Calculated properties

compound	space group	functional	result
PbZr(BO3)2	R-3, no. 148	DFT-r2SCAN	density ρ 5.57 g/cm3; energy relative to competing phases 6 meV atom⁻¹; E_coh 6.50 eV atom⁻¹
NaLiZnO2	P3m1, no. 156	r2SCAN, averaged at 300 K	direction-averaged hole mass 3.02 m_e